Simulation summary

compound; symmetry; theory; result
Sn3Ge2Br8; P-3m1; HSE06; calculated min. direct gap 0.44 eV
BaSiO3; R-3m; HSE06; calculated energy gap 5.32 eV